Rh (rhodium) (space group Fm-3m), migration of the H interstitial, at the highest saddle for diffusion in three dimensions, H next to 3 Rh by r2SCAN → shortest hydrogen-rhodium distance 1.68 Å, distance between the H atom and the closest Rh site of the perfect lattice 1.55 Å, H hop length 1.65 Å